rhombohedral HInS$_2$ (space group R3m) by MACE-MPA-0 (machine-learned potential) → C$_{44}$ 5.02 GPa, Voigt-Reuss-Hill Poisson ratio ν$_{VRH}$ 0.377, longitudinal wave velocity of the polycrystalline aggregate 3.575 km s⁻¹, isotropic aggregate V$_S$ 1.588 km s⁻¹, Debye characteristic temperature from elastic data 190.8 K
NbNi2Si2 (space group I4/mmm) by PET-OMat-S (machine-learned potential) → C$_{44}$ 89.92 GPa, Voigt-Reuss-Hill Poisson ratio ν$_{VRH}$ 0.322, longitudinal wave velocity of the polycrystalline aggregate 6.547 km s⁻¹, isotropic aggregate V$_S$ 3.355 km s⁻¹, Debye characteristic temperature from elastic data 476.0 K
tetragonal Sc$_3$Au$_2$Cu (space group P4/mmm) by SevenNet-0 (machine-learned potential) → C$_{44}$ 21.10 GPa, Voigt-Reuss-Hill Poisson ratio ν$_{VRH}$ 0.427, longitudinal wave velocity of the polycrystalline aggregate 3.681 km s⁻¹, isotropic aggregate V$_S$ 1.314 km s⁻¹, Debye characteristic temperature from elastic data 166.6 K
trigonal CsSiO₆I (space group P312) by SevenNet-0 (machine-learned potential) → C$_{44}$ 9.89 GPa, Voigt-Reuss-Hill Poisson ratio ν$_{VRH}$ 0.290, longitudinal wave velocity of the polycrystalline aggregate 4.523 km s⁻¹, isotropic aggregate V$_S$ 2.458 km s⁻¹, Debye characteristic temperature from elastic data 321.1 K